DFT results

formula; system; method; remark; ECoN in cation layer 7 (numbered from the side with the higher vacuum level); ECoN in cation layer 8 (numbered from the side with the higher vacuum level)
a free-standing (210) film of 8 cation layers cut from antipolar orthorhombic (Pbca) Hf0.5Zr0.5O2; indexed on a 10.0 × 5.2 × 5.1 Å cell, Hf and Zr in alternate planes, with 6 H2O taken up on each face per 73 Å² cell; r²SCAN+rVV10; "not checked against measurements; sensitive to the arrangement of H"; 6.8; 6.8